Within DD-PBE0 on HSE06 geometries, Au_{Ga} in gallium phosphide (GaP) (charge -1, spin 1/2, about Cs symmetry, nucleus: P with 3 Ga at 2.33 to 2.35 Å and 1 Au at 2.42 Å, with the most spin) (remark: the isotropic part lacks core polarization) is found to have a ³¹P Fermi contact hyperfine constant of 229 MHz and an axial hyperfine parameter b of phosphorus-31 (with A∥ = a + 2b) of 92.2 MHz.
V_Ga at the Sb core of the 30° Shockley partial dislocation in gallium antimonide (GaSb) (F4̄3m) (Burgers vector 1/6⟨112⟩, line along ⟨110⟩, glide plane (111), core structure: glide set, with its core atoms paired along the line, one defect per 17.3 Å of line) was studied in HSE06 on r2SCAN geometries (remark: not checked against measurements; includes the potential of a charged line, which depends on the cell; an electronic state is unsure), where its (-1/-2) transition level above the bulk valence band maximum for the defect at the dislocation core equals 0.29 eV and its (-2/-3) transition level above the bulk valence band maximum for the defect at the dislocation core equals 0.52 eV.
Within LAK on r2SCAN geometries, a Zn atom (bonded to 4 O at 1.95 to 2.07 Å) (the higher in coupling of 2 such) in amorphous indium-zinc oxide (1:2 In:Zn) (pristine, quenched model 6) (remark: such values missed their lab check; a learned potential made the glass) is found to have a ⁶⁷Zn quadrupolar coupling constant C_Q of 15.9 MHz.
Within PBE0-D3(BJ) on r2SCAN+rVV10 geometries, one He atom in amorphous As2Se3 (at one cell's bottleneck, centred 2.32 Å from the nearest atom of the undisturbed glass, closest contact He to As 2.68 Å) (remark: not checked against measurements; a learned potential made the glass) is found to have an energy barrier for permeation from the gas phase to the highest saddle point on the most favourable path through the glass of 0.33 eV and a migration energy E_m (deepest site to the peak of the lowest-barrier path across the glass) of 0.35 eV.
Within RPBE ΔSCF on r2SCAN+rVV10 geometries, a C atom (in C11H10Co2O5; bonded to O and Co; one of 5 alike) of the adsorbed product of the step CCTBA → CO* + C11H10Co2O5* (CCTBA dissociates at its Co-C bond) on adsorbate-free Al(111) (adsorption density 0.91 nm⁻²) (remark: its lab check passed, but had no case like this; the product may have lower forms) is found to have a C 1s core-level binding energy (CLBE, Fermi-level reference, aligned to one measured peak) of 286.37 eV.
Within optB86b-vdW on r2SCAN geometries, Ca_{Si} in ruthenium monosilicide (RuSi) (Pm3̄m) (rich limits from the elemental reference phases or the onset of spontaneous vacancy formation, neglecting secondary compound phases) (remark: not checked against measurements; may not be converged with the cell's size) is found to have a heat of solution of bulk calcium at the Ru-rich limit of 0.42 eV and a heat of solution of bulk calcium at the Si-rich limit of 1.03 eV.
Y diffusion by exchange with a vacancy in nickel disilicide (NiSi₂) (Fm3̄m) (Ni-substitutional, in a pair with V_Ni, rich limits at Δμ_i = 0 or zero vacancy formation energy, whichever is reached first, without other compounds) was studied in PBEsol on r2SCAN geometries (remark: the same calculation in r2SCAN missed its lab check; diffusion in real samples may be far faster), where its activation energy for diffusion including vacancy formation in the nickel-rich limit equals 3.18 eV and its activation energy for diffusion including vacancy formation in the silicon-rich limit equals 1.82 eV.
Within LAK on r2SCAN geometries, a Zn atom (with a share of the trapped electrons; neighbours O at 1.97, 2.04 and 2.16 Å; nearest metal In at 2.61 Å; 3.68 Å from the defect) at an O vacancy holding one H (charge -1; as H on metal; the missing O was bonded to 2 In and 2 Zn; nearest metals Zn at 1.8 Å, In at 2.3 Å, In at 2.4 Å, Zn at 2.7 Å and Zn at 3.6 Å) in amorphous indium-zinc oxide (1:5 In:Zn) (remark: such values missed their lab check; a learned potential made the glass; it may ionize in a larger cell; metals trap two of the electrons, and in HSE06 such forms are almost never as stable as charge +1; the sign means little, as η is near 1) is found to have a ⁶⁷Zn quadrupolar coupling constant C_Q of 12.3 MHz and an EFG tensor asymmetry of 0.98.
Within transition-state theory on PBEsol with r2SCAN+rVV10's prefactor, a single adatom of Sb at a step of type A (square microfacet) on Re(0001) (remark: the same calculation in r2SCAN+rVV10 missed its lab check on barriers; the prefactor is assumed, and may be tenfold off) is found to have a push-out rate per path for descending the step at 25 °C of 0.26 s⁻¹, a push-out rate per path for descending the step at 100 °C of 92 s⁻¹, a push-out rate per path for descending the step at 250 °C of 75000 s⁻¹ and a push-out rate per path for descending the step at 400 °C of 3.1e+06 s⁻¹.
Within RPBE on r2SCAN geometries, Be diffusion by exchange with a vacancy in titanium trialuminide (TiAl₃) (I4/mmm) (substitutional on the Al site, paired with V_Al) (remark: not checked against measurements; the host rearranges differently round the pair and the lone vacancy; in the lowest pair an atom of Ti has filled the Al vacancy and left its own site empty) is found to have a solute–vacancy binding energy (positive = attractive) of 0.07 eV.
Within PBE0-D3(BJ)/SMD//B3LYP-D4, the Ge–O bond-breaking reaction Ge(OH)₃-OSiH₃ + F⁻ in water (SiGe oxide cluster model) (no explicit water beyond the model, etchant concentration 1 mol·L⁻¹, associative mechanism) (remark: this method missed its lab check; the change with temperature is unreliable; with so few waters the barrier may be far off) is found to have a log10 k (Eyring, per bond, k in s⁻¹, 80 °C, 1 M etchant) of 3.3.
A Si atom (bonded to 2 H and 2 N, and to O of the surface) of intact adsorbed SiH2(NHtBu)2 on hydroxylated monoclinic ZrO2(-111), with 4.5 bridging OH per nm² (coverage 0.75 per nm²) was studied in PBEsol ΔSCF on r2SCAN+rVV10 geometries (remark: not checked against measurements; a bond of the surface opens), where its core-level Si 2p3/2 binding-energy shift (relative to Si bonded to 2 H and 2 N in gaseous SiH2(NHtBu)2) equals -0.44 eV.
the gas-phase abstraction MoH2(EtCp)2 + H → MoH2(cyclo[C(CH2CH2)CHCHCHCH])(EtCp) + H2 was studied in transition-state theory with Eckart tunneling on r2SCAN-D4//ωB97X-D3(BJ) (remark: not checked against measurements), where its base-10 logarithm of the limiting high-pressure rate constant k_∞ in cm³ molecule⁻¹ s⁻¹ at 100 °C equals -12.1, its base-10 logarithm of the limiting high-pressure rate constant k_∞ in cm³ molecule⁻¹ s⁻¹ at 200 °C equals -11.9, its base-10 logarithm of the limiting high-pressure rate constant k_∞ in cm³ molecule⁻¹ s⁻¹ at 300 °C equals -11.7 and its base-10 logarithm of the limiting high-pressure rate constant k_∞ in cm³ molecule⁻¹ s⁻¹ at 400 °C equals -11.5.
an individual Ni adatom at the Pt(111) B-step with triangular microfacets was studied in r2SCAN+rVV10 (remark: this method missed its lab check on barriers; the slab's magnetism may be an artefact), where its hopping activation energy on the upper side of the step, on the terrace equals 0.285 eV, its diffusion barrier for hopping along the lower step edge equals 0.343 eV, its descent saddle-point energy for the hop mechanism, relative to the upper-edge adsorption site equals 0.623 eV, its Schwoebel barrier for hopping over the step edge (descent saddle less terrace saddle) equals 0.431 eV, its energy barrier for an adatom at the upper step edge to descend by exchange with a step-edge atom equals 0.592 eV and its ΔE_ES for the exchange mechanism, E_TS(descent) − E_TS(terrace) equals 0.400 eV.
Within rev-vdW-DF2//r2SCAN+rVV10, the reaction N(g) → N(surface) on N-adsorbed W(110) (θ = 14.2 N/nm², initially adsorbate-free surface) (surface unit cell of 0.85 nm²) (remark: r2SCAN+rVV10 missed its lab check; a rebuilt layer, which a real surface needn't reach) is found to have a cumulative average reaction energy up to this coverage, starting from zero of -6.58 eV.
Co on La's site in hexagonal La2O3 (P-3m1) (charge +2, spin 3, about Cs symmetry) was studied in HSE06 (remark: a lower, rearranged state exists), where its total spin population on the Co atoms equals 3.24 electrons, its total spin population on the La atoms equals 0.01 electrons and its total spin population on the O atoms equals 2.75 electrons.
Within r2SCAN+rVV10 on rev-vdW-DF2 geometries, an ordered monolayer of the carboxylic acid C13H26O2 (R-COOH → RCOO* + ½ H2, R = dodecyl) on bare Ta(110) substrate (areal density 5.21 nm⁻², 2-molecule supercell) (remark: not checked against measurements; a carboxylate has bent over, and binds through its carbon too) is found to have a ΔE_rxn per molecule (vs uncoated surface + gas, negative if favourable) of -4.40 eV.
the transition state for the protolysis reaction HfF₄ + CH₃C(O)OH → Hf(CH₃C(O)O)F₃ + HF in the gas phase (on the singlet potential energy surface) was studied in ωB97X-D3(BJ), where its H···F separation in the nascent bond equals 1.03 Å and its MBO(H···F) for the bond being formed equals 0.69.
Within TASK, an O vacancy near the interface of amorphous Al2O3 on amorphous InGaZn4O7 (0.4 Å into the amorphous Al2O3 from interface 2) (remark: one site in one model; one charge is only metastable; the defect moves or rebonds away from this site; a lower state of another sort isn't counted; an unsure charge correction; a lower structure may be missing; the same calculation in HSE06 missed its lab check) is found to have a (+2/+1) charge transition level above the a-InGaZn₄O₇ VBM of 3.15 eV and a (+2/0) charge transition level above the a-InGaZn₄O₇ VBM of 2.34 eV.
Sn on Ga's site next to a vacancy of Ga in InGaZnO4 (P2/m) (with its cations ordered, net spin 2 μB at charge 0 and 1 μB at charge -1) was studied in HISS (remark: one charge is never the lowest (negative U); the spin is unsure; such values missed their lab check), where its 0 K emission peak width (FWHM) for capture of a CBM electron by the 0 charge state equals 0.52 eV.
Within ωB97M-V//ωB97X-D3(BJ), the reactant-complex minimum on the gas-phase potential energy surface for the protolysis SnCl₄ + CH₃CH(CH₃)OH → Sn(CH₃CH(CH₃)O)Cl₃ + HCl (singlet state) (remark: not checked against measurements) is found to have an enthalpy relative to the separated reactants at 298 K of -46.8 kJ/mol.
Within HSE06, Os_{In} in cubic indium(III) oxide (In site surrounded by 6 O atoms averaging 2.18 Å away, m_tot(q = +3) = 2 μB, m_tot(q = +2) = 3 μB, q = +3 not in its ground-state configuration) (remark: the carrier changes its orbital on the way; the host also self-traps holes; such barriers missed their lab check, and real ones can be far lower) is found to have a hole capture barrier E_b (classical, CCD, initial charge state q = +2) of 0.08 eV and a Marcus hole-capture barrier, q = +2 of 0.08 eV.
an O dangling bond (backed by two Hf) with added H near the interface of amorphous HfO2 on monolayer MoS2 (1.4 Å into the amorphous HfO2 from interface 2) was studied in r2SCAN+rVV10 (remark: one site in one model; a lower structure may be missing; not checked against measurements), where its binding energy (positive if bound) relative to interstitial H 5.4 Å into the amorphous HfO2 (Fermi level at the VBM of monolayer MoS2) equals 0.73 eV, its binding energy (positive if bound) relative to interstitial H 5.4 Å into the amorphous HfO2 (Fermi level at mid-gap of monolayer MoS2) equals 0.80 eV and its binding energy (positive if bound) relative to interstitial H 5.4 Å into the amorphous HfO2 (Fermi level at the CBM of monolayer MoS2) equals 0.80 eV.
Within PBE0-D3(BJ)/SMD//B3LYP-D4, solution-phase oxidation of the Ge-Ge linkage of GeH(GeH₃)(SiH₃)-GeH₃ (a molecular cluster representing SiGe) by CH3C(O)OOH in water (3 additional explicit water molecules, 1 M etchant, single-step oxidation) (remark: this method missed its lab check; the change with temperature is unreliable; B3LYP-D4 and ωB97M-V disagree, so the saddle may be misplaced; ωB97M-V's barriers for Ge and SiGe are far above those from measured etch rates) is found to have a log10 k (Eyring, per bond, k in s⁻¹, 80 °C, 1 M etchant) of -7.5.
Within r2SCAN, a Si vacancy near the Al₂O₃/4H-SiC(0001) interface (0.8 Å into the 4H-SiC from interface 1, the Si face, (0001), of 4H-SiC against Al2O3, at a site bonded to 3 C + 1 O, Fermi level at the VBM of 4H-SiC, against Si) (remark: one site in one model; the defect moves or rebonds away from this site; a broken-symmetry spin state; not checked against measurements) is found to have an E_f (q = 0) of 8.10 eV.
Within r2SCAN, an O atom (bonded to 1 In and 2 Ga; 4.00 Å from the defect) at an O vacancy (charge 0; the missing O was bonded to 3 Ga; nearest metals Ga at 1.4 Å, Ga at 1.7 Å, Ga at 2.1 Å, Ga at 3.1 Å and Ga at 3.6 Å) in amorphous indium-gallium oxide (1:5 In:Ga) (remark: such values missed their lab check; a learned potential made the glass) is found to have a ¹⁷O quadrupolar coupling constant C_Q of 4.75 MHz and an EFG tensor asymmetry of 0.34.
Within HSE06, Cr_{Ti} in rutile (titanium dioxide) (charge +1, spin 1/2, about C1 symmetry, nucleus: O with 1 Cr at 1.91 Å and 2 Ti at 1.96 to 1.99 Å, 1.91 Å from the atom with the most spin) is found to have a p-projected spin magnetization within the atom's PAW sphere of -0.009 electrons.
Within RPBE on r2SCAN geometries, Cu diffusion by exchange with a vacancy in Ni₂Al₃ (P3̄m1) (substitutional on the Al site, paired with V_Al) (remark: not checked against measurements; the host rearranges differently round the pair and the lone vacancy; in the lowest pair an atom of Ni has filled the Al vacancy and left its own site empty) is found to have a solute–vacancy binding energy (positive = attractive) of 0.13 eV.
Within r2SCAN on HSE06 geometries, K_{Ga} in gallium nitride (GaN) (charge 0, spin 1, about Cs symmetry, nucleus: K with 5 N at 2.35 to 3.05 Å, part of the defect, 2.35 Å from the atom with the most spin) is found to have a Voronoi atomic spin population ρ of 0.078 electrons.
interfacial F in the Ru(0001)/N-TiN(111) coincidence interface (N-terminated TiN) (lowest-energy site, one solute atom per 1.01 nm², 16:13 surface unit cell match, twist angle 13.9°, TiN strain 0.3% and 0.3%) was studied in r2SCAN (remark: an idealized interface, with no sites tried inside the TiN), where its shortest F-Ru distance from the solute equals 2.18 Å, its shortest F-N distance from the solute equals 2.77 Å, its atoms-in-molecules (AIM) charge of the F solute atom equals -0.68 e and its Voronoi cell volume of the F solute equals 13.1 Å³.
Within HSE06 ΔSCF on r2SCAN geometries, Al_{Ge}–Sb_{Ge} in rutile germania (charge 0, atom: O with 1 Ge at 1.89 Å, 1 Al at 1.90 Å and 1 Sb at 1.93 Å, 1.9 Å from the defect) (remark: such values missed their lab check) is found to have an O 1s binding energy shift with respect to the pristine bulk of -0.01 eV.
Within LAK ΔSCF on r2SCAN geometries, an O atom (neighbours Ga at 1.81 Å (which has 4 O), Zn at 1.95 Å (4 O), In at 2.19 Å (6 O)) in amorphous In-Ga-Zn oxide (In:Ga:Zn = 1:2:1) (defect-free, quenched sample 7) (remark: not checked against measurements; a learned potential made the glass) is found to have an O 1s core-level binding energy shift relative to the O average in the defect-free film of -0.37 eV.